First-principles data

Ir1 Mo1 Rh2 [Ama2]
functional: DFT-r2SCAN
absorption of a small sphere in water (400 to 700 nm): 5.4 μm²/μm³
absorption of a small sphere in water (700 to 1350 nm): 2.6 μm²/μm³

Ir1 Ni3 [P63/mmc]
functional: DFT-r2SCAN
mean interband ε2 from 800 to 2500 nm: 53

Ag2 La1 Sn1 [P63/mmc]
functional: DFT-r2SCAN
interband ε2 (0.5 eV): 45
interband ε2 (0.75 eV): 32
interband ε2 (1 eV): 23
interband ε2 (1.25 eV): 12
interband ε2 (1.5 eV): 13
interband ε2 (2 eV): 18

Ca1 Mn2 O4 [Cmcm]
functional: DFT-HSE06
theoretical band gap: 1.6 eV

Co1 O6 Sn1 Te1 [P-31c]
functional: r²SCAN+U
sizes of spin moments (with spin-orbit coupling, Co): 2.68 μB

C12H16N6Zn [Fddd]
functional: r²SCAN+rVV10
energy above hull: 150 meV/atom
cohesive energy: 4.67 eV/atom
density: 1.61 g/cm³

Au1 N1 Y3 [Cmcm]
functional: DFT-r2SCAN
formation energy: -1.1 eV per atom

Cr2 O11 Ta2 [R-3m]
functional: r²SCAN+rVV10
elastic constant (C11): 194 GPa
elastic constant (C12): 66.6 GPa
elastic constant (C13): 27.4 GPa
elastic constant (C33): 24.7 GPa
elastic constant (C44): 43.7 GPa
elastic constant (C14): 16.5 GPa